Simulation summary

- Ba₂N₂F in C2/c, (010) facet, 6.2 Å film: r2SCAN+SOC DOS within ~0.2 eV of EF 0.572 states/eV per atom
- Ti₂InN in R-3m, (11-20) facet, 7.7 Å film: r2SCAN+SOC DOS within ~0.2 eV of EF 0.645 states/eV per atom
- TaWAu, (100) slab, about 8 Å thick, with Pt for the outermost Au: r2SCAN DOS within ~0.2 eV of EF 0.635 states/eV per atom
- NbW₂Mo₄ in Fmmm, (110) facet, 5.1 Å film: PBEsol DOS within ~0.2 eV of EF 1.053 states/eV per atom
- Ge₂Si₂C in Imm2, (100) facet, 7.1 Å film: r2SCAN+rVV10 (remark: doubtful: the cells may differ in a second way, such as a distortion that only some of them made, so their differences needn't come from the stated change) DOS within ~0.2 eV of EF 0.220 states/eV per atom
- Au2In3 in P63/mmc: r2SCAN+D3(BJ) DOS within ~0.2 eV of EF 0.349 states/eV per atom
- CoTeI in Pmmn, sheet, 3 layers: GAM DOS within ~0.2 eV of EF 0.540 states/eV per atom
- MoGe₂O₆ in C2/c, (001) facet, 7.9 Å film: PBEsol DOS within ~0.2 eV of EF 0.214 states/eV per atom, spin polarisation of the electronic states near the Fermi level 94.63 %, largest local magnetic moment (spin contribution) 0.506 μB